Simulation summary

In$_{2}$S$_{2}$Se (Imm2, no. 44) | mBJ | orientationally averaged effective hole mass (harmonic average): 1.183 m0